DFT results

## O2 on a ScSi(010) surface terminated by both Sc and Si atoms (indexed with c < a < b)
rev-vdW-DF2 results
remark: the program warned about an electronic state
shortest bond from adsorbate O to surface Sc: 1.94 Å
O-O bond length within the adsorbate: 1.44 Å